{"compound": "Ta5Cu", "space_group": "C2/m", "method": "DFT (r2SCAN)", "energy of formation [eV/atom]": 0.07}
{"compound": "Ag2NaCsSe2", "space_group": "P-3m1", "method": "DFT (r2SCAN)", "r2SCAN gap without the coupling [eV]": 0.69}
{"compound": "PuNaCl5", "space_group": "C2/c", "method": "r2SCAN+rVV10", "hole mass (at 2° from the normal to the ab plane) [m_e]": 1.0, "hole mass (at 2° from a) [m_e]": 4.1}
{"compound": "ThK2Br4Cl2", "space_group": "C2/m", "method": "hybrid DFT (HSE06)", "calculated band gap [eV]": 5.38}
{"compound": "La3NiCu3", "space_group": "C2/m", "method": "DFT (r2SCAN)", "electrons per atom (filled shells, La 5d)": 2.4, "band centre from the Fermi level (filled shells, La 5d) [eV]": -1.94, "electrons per atom (filled shells, La 4f)": 0.2, "band centre from the Fermi level (filled shells, La 4f) [eV]": -1.73, "electrons per atom (filled shells, Ni 3d)": 8.9, "band centre from the Fermi level (filled shells, Ni 3d) [eV]": -1.74}
{"compound": "SrMgF4", "space_group": "I41/a", "method": "DFT (r2SCAN)", "energy of formation [eV/atom]": -3.97}
{"compound": "Ni5Ge3", "space_group": "Cmmm", "method": "DFT (r2SCAN)", "colour CIELAB (L*)": 76, "colour CIELAB (a*)": 1, "colour CIELAB (b*)": 6, "colour CIELAB (C*)": 6}
{"compound": "SrLaCuGaO5", "space_group": "Cc", "method": "hybrid DFT (HSE06)", "calculated band gap [eV]": 3.03}